Simulation summary

crystal & symmetry & system & method & remark & result \\
\hline
PbAl$_2$TiO$_6$ & #15 & neutral interstitial hydrogen atom (H$_{\mathrm{i}}$), 40-atom simulation cell & B3LYP & - & calculated widest gap in the density of states around E$_F$ 3.539 eV; calculated E$_{gap}$ (HOMO-LUMO) 1.502 eV; net magnetic moment of the simulation cell (spin only) 1 μ_B; largest on-site spin moment 0.174 μ_B \\
Au5Ag4 & I4/mmm & (100) surface, 17.3 Å film & HSE12s & - & calculated VBM–CBM gap 0.0 eV \\
La2TiRh4Si3 & C222 & Zn substituting for Si (4-fold site), 1 in 9 & PBEsol & - & energy of substitution 1.4 eV \\
MgYAu4Zn2 & R-3m & (11-20) surface, 4.5 Å film & PBEsol & doubtful & near-Fermi-level density of states (DOS, window half-width ≈ 0.2 eV) 0.487 states/eV per atom \\
BaMgCu(100) surface & #129 & 8.7 Å thin film & r2SCAN & - & E$_{vac}$ − E$_F$ 2.8 eV \\
rock-salt MgSe & #225 & magnesium-site sodium (NaMg), substitution level 1/27 & r2SCAN & - & a-axis length 5.483 Å; average nearest-neighbor distance at the 6-coordinate dopant site 2.844 Å; volume change per atom 0.536 % \\
Ta$_2$NbP$_3$ & - & (10-10) film, ~10 Å slab cut parallel to {11-20} of the hexagonal parent structure, with W occupying the outermost Ta sites & HISS+SOC & - & calculated VBM–CBM gap 0.0 eV \\
SrCoNi$_2$(11$\bar{2}$0) surface & #166 & 6.0 Å thin film & mBEEF & - & total magnetic moment per atom 0.8 μB per atom \\
HfCuZn & #187 & neutral copper antisite on the hafnium site (CuHf), 36-atom simulation cell, with respect to the elemental phases & HSE06 & doubtful: it includes the strain energy of another functional's geometry & defect formation energy 0.8 eV \\
NbWB(100) surface & #63 & 4.9 Å thin film & r2SCAN & - & E$_{vac}$ − E$_F$ 4.1 eV \\
RbMgSbBr6 & P312 & (11-20) surface, 7.1 Å film & HSE06 & - & conduction band minimum below the vacuum level 3.4 eV \\
HfNbInC(11$\bar{2}$0) surface & #164 & 4.8 Å thin film & HSE06 & - & E$_{vac}$ − E$_F$ 3.8 eV \\
Cu6BiPS8 & F-43m & - & PET-OMat-S (machine-learned potential) & - & formation energy per atom -0.2 eV per atom \\
BaIr$_2$In$_5$(100) surface & #71 & 4.3 Å thin film & PBEsol & - & surface energy 0.9 J/m2 \\
MgCu$_5$O$_8$ & #119 & copper-site gold (AuCu) (4-fold site), substitution level 1/10 & PET-OMat-S (machine-learned potential) & not the ground state & energy of substitution 2.1 eV \\
SnGeSeTe & #9 & - & PBEsol & - & compression modulus 40 GPa \\
CdClI & - & F substituting for Cl in a sheet, 1 in 12 & HSE06 & doubtful & ionization potential 7.1 eV \\
BaAu$_2$SnS$_4$(010) surface & #23 & 3.8 Å thin film & MS0 & - & ionization potential 5.9 eV \\
MgLa$_2$Zn$_3$Al$_4$ & #115 & neutral zinc self-interstitial (Zn$_{\mathrm{i}}$), 30-atom simulation cell & r2SCAN & doubtful: the result may have an error that comes from the set-up or the analysis & maximum change in position of a host atom 1.912 Å \\
Ta$_4$MoSSe$_9$ & #160 & - & HSE06+D3(BJ) & - & near-Fermi-level density of states (DOS, window half-width ≈ 0.4 eV) 0.443 states/eV per atom \\
LuIrSn(10$\bar{1}$0) surface & #189 & 12.9 Å thin film & HSE12 & doubtful & near-Fermi-level density of states (DOS, window half-width ≈ 0.2 eV) 0.436 states/eV per atom \\
Y$_3$PtAl$_3$Ge$_2$(10$\bar{1}$0) surface & #189 & 6.0 Å thin film & HISS+SOC & - & E$_{vac}$ − E$_F$ 3.3 eV \\
TmSb & #225 & - & HSE06 & - & total magnetic moment per atom 0.8 μB per atom \\
La2Ni2GeAs & P-6m2 & Al substituting for Ge, 1 in 4 & HSE06 & - & near-Fermi-level density of states (DOS, window half-width ≈ 0.4 eV) 0.432 states/eV per atom \\